TiMoGe2Si2 in C2, monoclinic, +1.2% (100) biaxial strain / PBE / mean density of states in a window of roughly ±0.2 eV centred on E_F 0.443 states/eV per atom
Bi2Cd in I4/mmm, tetragonal / PBE+D3(BJ) / mean density of states in a window of roughly ±0.2 eV centred on E_F 0.568 states/eV per atom
ordered TaAs0.5P0.5 in Imm2, orthorhombic, -0.5% (001) biaxial strain / PBE / mean density of states in a window of roughly ±0.2 eV centred on E_F 0.141 states/eV per atom / energy relative to the unstrained structure 0.962 meV atom⁻¹ / mean biaxial stress (tension positive) -1.784 GPa
Mg2Pb in Fm-3m, +1.5% biaxial strain in the (001) plane, other dimensions held / PBEsol (remark: doubtful: the k-mesh, or the interpolation on it, may be too coarse) / mean density of states in a window of roughly ±0.2 eV centred on E_F 0.121 states/eV per atom
In2GaTe2Se in Immm, -3% uniaxial strain along [010] / r2SCAN / mean density of states in a window of roughly ±0.2 eV centred on E_F 0.397 states/eV per atom / energy relative to the unstrained structure 6.484 meV atom⁻¹ / σ (uniaxial, tension positive) -2.693 GPa
TiSeTe, sheet / optB88-vdW / mean density of states in a window of roughly ±0.2 eV centred on E_F 0.396 states/eV per atom
Ti4WC5 in R-3m, rhombohedral, +1.6% (0001) biaxial strain / LAK / mean density of states in a window of roughly ±0.2 eV centred on E_F 0.217 states/eV per atom
La2NiAlO6 in P4/mmm, tetragonal / r2SCAN / mean density of states in a window of roughly ±0.2 eV centred on E_F 0.116 states/eV per atom / spin polarization near the Fermi level -9.93 %
Sr2CuWSe6 in Fm-3m, cubic / RPBE / mean density of states in a window of roughly ±0.2 eV centred on E_F 0.656 states/eV per atom
TiNiZn2 in Fm-3m, cubic / PBE / mean density of states in a window of roughly ±0.2 eV centred on E_F 0.542 states/eV per atom / Fermi velocity averaged over the Fermi surface 2.795 10⁵ m/s
Zr3NbC4 in R-3m, +1% biaxial strain in the (0001) plane / revTPSS / mean density of states in a window of roughly ±0.2 eV centred on E_F 0.271 states/eV per atom
Ta2CoCu in P4/mmm, tetragonal / WC / mean density of states in a window of roughly ±0.2 eV centred on E_F 1.040 states/eV per atom / Fermi velocity averaged over the Fermi surface 3.373 10⁵ m/s
Li3Ag3PAs in P3m1, trigonal, uniaxial [0001] strain of +1% / PBEsol / mean density of states in a window of roughly ±0.2 eV centred on E_F 0.051 states/eV per atom / energy relative to the unstrained structure 0.538 meV atom⁻¹ / σ (uniaxial, tension positive) 1.045 GPa
ordered Hf0.5Ti0.5C in C2/m, monoclinic, +3.6% equibiaxial strain in (100), other strain components zero / r2SCAN / mean density of states in a window of roughly ±0.2 eV centred on E_F 0.133 states/eV per atom / mean biaxial stress (tension positive) 19.20 GPa
β-tin Ge in I41/amd / rSCAN / mean density of states in a window of roughly ±0.2 eV centred on E_F 0.368 states/eV per atom / Fermi velocity averaged over the Fermi surface 14.25 10⁵ m/s
CuZr2 in I4/mmm, tetragonal / LDA / mean density of states in a window of roughly ±0.2 eV centred on E_F 0.583 states/eV per atom / Fermi velocity averaged over the Fermi surface 4.291 10⁵ m/s
Hf3ScN4 in Pm-3m, cubic, same cell size and shape as Hf3TiN4 / r2SCAN / mean density of states in a window of roughly ±0.2 eV centred on E_F 0.240 states/eV per atom
InBaPI2 in P-6m2, hexagonal, external pressure of 6 GPa / rVV10 (remark: doubtful) / mean density of states in a window of roughly ±0.2 eV centred on E_F 0.049 states/eV per atom
ordered PbSn0.5Ge0.5 in P-4m2, tetragonal, uniaxial [110] strain of -2% / PBEsol / mean density of states in a window of roughly ±0.2 eV centred on E_F 0.201 states/eV per atom / Fermi velocity averaged over the Fermi surface 6.905 10⁵ m/s / energy relative to the unstrained structure 0.959 meV atom⁻¹ / σ (uniaxial, tension positive) -0.477 GPa
Hf4C3N in Pm-3m, cubic, +0.8% (001) biaxial strain / PBE / mean density of states in a window of roughly ±0.2 eV centred on E_F 0.178 states/eV per atom / energy relative to the unstrained structure 2.778 meV atom⁻¹ / mean biaxial stress (tension positive) 4.565 GPa
W2Si in I4/mcm, tetragonal / PBEsol / mean density of states in a window of roughly ±0.2 eV centred on E_F 0.563 states/eV per atom
rhombohedral Sb in R-3m, at 3 GPa / PBE (remark: doubtful) / mean density of states in a window of roughly ±0.2 eV centred on E_F 0.142 states/eV per atom
Cu2GeSTe2 in P3m1, trigonal / PBEsol / mean density of states in a window of roughly ±0.2 eV centred on E_F 0.585 states/eV per atom
Ti5VC4 in P-3m1, trigonal / PBEsol / mean density of states in a window of roughly ±0.2 eV centred on E_F 0.424 states/eV per atom
W4Mn in R-3m, rhombohedral, external pressure of 4.5 GPa / vdW-DF-cx / mean density of states in a window of roughly ±0.2 eV centred on E_F 1.092 states/eV per atom
PtNiCu2Al4 in Pmm2, orthorhombic, +6.75% shear deformation between [001] and [010] / PBE / mean density of states in a window of roughly ±0.2 eV centred on E_F 0.260 states/eV per atom / energy relative to the unstrained structure 4.294 meV atom⁻¹
Ta2TiC3 in P-3m1, trigonal, uniaxial [0001] strain of -3.6% / PBE / mean density of states in a window of roughly ±0.2 eV centred on E_F 0.315 states/eV per atom / energy relative to the unstrained structure 21.04 meV atom⁻¹ / σ (uniaxial, tension positive) -17.01 GPa
MoIr in R-3m, rhombohedral, +4.5% (0001) biaxial strain / PBE / mean density of states in a window of roughly ±0.2 eV centred on E_F 0.924 states/eV per atom / Fermi velocity averaged over the Fermi surface 5.651 10⁵ m/s / energy relative to the unstrained structure 105.3 meV atom⁻¹ / mean biaxial stress (tension positive) 22.81 GPa
PbBi5 in P-62m, hexagonal, external pressure of 3 GPa / PBE (remark: doubtful) / mean density of states in a window of roughly ±0.2 eV centred on E_F 0.535 states/eV per atom
Zr2CSi in Pmmn, orthorhombic / LDA / mean density of states in a window of roughly ±0.2 eV centred on E_F 0.281 states/eV per atom
ordered TiSi0.5Ge0.5 in Pmmm, orthorhombic / LDA / mean density of states in a window of roughly ±0.2 eV centred on E_F 0.587 states/eV per atom
C15 HfV2, +1% (001) biaxial strain / PBEsol / mean density of states in a window of roughly ±0.2 eV centred on E_F 2.105 states/eV per atom / energy relative to the unstrained structure 0.198 meV atom⁻¹ / mean biaxial stress (tension positive) 0.329 GPa